Calculated properties

Calculations on YSc6GaN8 in Cmmm with r2SCAN meta-GGA yield a wavenumber of the lowest-lying optical phonon at the Brillouin zone centre (negative if imaginary) of 59.40 1/cm.
Calculations on Hf2TaN in Cmmm (on the lattice of Hf2ZrN) with r2SCAN meta-GGA yield a mean NN distance of 2.243 Å and an average Ta-site bond length (2 nearest neighbors) of 2.430 Å.
With DFT (PBEsol), we obtain for TiVW6 in P4/mmm a wavenumber of the lowest-lying optical phonon at the Brillouin zone centre (negative if imaginary) of 127.7 1/cm, a ρph(300 K) in the ab plane of 4.546 μΩ cm, a phonon contribution to the c-axis resistivity at 300 K of 4.516 μΩ cm, an electron-phonon coupling constant λ of 0.195 and a conduction-electron mean free path at 300 K of 19.68 nm.
Calculations on SrAgSi3 in I4mm (-1.2% (110) biaxial strain) with HSE06 hybrid DFT yield a wavenumber of the lowest-lying optical phonon at the Brillouin zone centre (negative if imaginary) of 97.85 1/cm.
Calculations on Sc2InGaN4 in P4mm with DFT (PBEsol) yield a formation energy from the elements of -1.01 eV atom⁻¹.
With SOGGA, we obtain for TaRuIrAl in Pmmm a formation energy from the elements of -0.59 eV atom⁻¹.
With HSE06 hybrid DFT, we obtain for InGa3P3Sb in Pm (under +4.5% shear between [010] and [100]) a wavenumber of the lowest-lying optical phonon at the Brillouin zone centre (negative if imaginary) of 51.04 1/cm.
With DFT (PBEsol), we obtain for BaAl2O4 (barium monoaluminate) in P6_322 a mean clamped-ion dielectric constant of 3.075, a n_avg (long-wavelength limit, mean over directions) of 1.754 and a refractive index difference ne − no of 0.013. Experiment gives BaAl2O4 (P63) a refractive index of 1.683 (at 589 nm).
Calculations on pyrite-type GeN2 in Pa-3 (at 5 GPa) with HSE06 hybrid DFT yield a calculated direct band gap of 4.616 eV.
With rVV10, we obtain for alpha-SnO in P4/nmm (-1% uniaxial strain along [110]) (remark: without LO-TO splitting) an ω_max(Γ) of 445 1/cm.
Calculations on Au3AsSe4 in P-43m with DFT-LDA yield a wavenumber of the lowest-lying optical phonon at the Brillouin zone centre (negative if imaginary) of 13.82 1/cm.
With DFT (PBEsol), we obtain for TiNbAl2 in Fm-3m a mean atomic volume of 16.0 Å³/atom.
Calculations on Co3IrPt8 in C2/m with HISS yield a net spin moment of 0.80 μ_B/atom.
Calculations on HgBe4S2Te3 in R3m with DFT (PBEsol) yield a near-Fermi-level density of states (DOS, window half-width ≈ 0.2 eV) of 0.112 states/eV per atom.
With r2SCAN meta-GGA, we obtain for Ga4In2PSb5 in P3m1 (+1.2% (11-20) biaxial strain) a lattice constant a of 4.393 Å, a cell length c of 21.71 Å, a crystallographic density Dx of 5.309 g cm⁻³, a mean NN distance of 2.640 Å, a shortest bond length from Sb to its first coordination sphere of 2.668 Å and a longest Sb–neighbour distance in the first coordination sphere of 2.839 Å.
Calculations on MgRuO4 in Pnc2 with HSE06 hybrid DFT (remark: doubtful: it relaxed to a cell whose proportions differ from the given one's by over 8%) yield a calculated direct band gap of 1.097 eV, a VRH shear modulus G of 66.11 GPa, an isotropic Young's modulus in the Voigt–Reuss–Hill (VRH) scheme of 169.4 GPa, a ν_VRH of 0.281, a longitudinal sound speed in the polycrystalline material of 6.644 km/s and an isotropic aggregate VS of 3.664 km/s.